tetragonal HfO4Si (space group I41/amd), cobalt atom occupying a hafnium lattice site, charge -3, spin 1, about C2v symmetry, nucleus: O with 1 Si at 1.59 Å, 1 Hf at 2.11 Å and 1 Co at 2.27 Å, 2.27 Å from the atom with the most spin, mean of 2 alike
functional: r²SCAN on HSE06 geometries
¹⁷O C_Q: -2.66 MHz
local spin population from Voronoi analysis: 0.012 electrons

wurtzite ZnO with Be on 25% of the cation sites, (0001) film at +1% biaxial strain, one quasi-random Zn36Be12O48 cell, uniform polarization reversal through the layered hexagonal structure
functional: r²SCAN
remark: the same calculation in r2SCAN+rVV10 missed its lab check; real films switch at far lower fields
ideal coercive field from the steepest point of the switching energy profile, forward: 26.6 MV/cm
intrinsic coercive field from the maximum slope of the switching path, backward: 28.0 MV/cm

cubic ordered In0.25Al0.75P (space group P-43m), chromium atom occupying an aluminum lattice site, alloy with ordered site occupancies
functional: r²SCAN with HSE06 band edges
remark: this method missed its lab check
highest stable charge state: 1 e

Co(EtCp)2 adsorbed on Co/Si-terminated CoSi2(110)
functional: detailed balance with unit sticking on rev-vdW-DF2
remark: this method missed its lab check on binding energies
log10 of the desorption rate constant in s⁻¹ at 200 °C: 1.6
log10 of the desorption rate constant in s⁻¹ at 300 °C: 4.6
log10 of the desorption rate constant in s⁻¹ at 400 °C: 6.7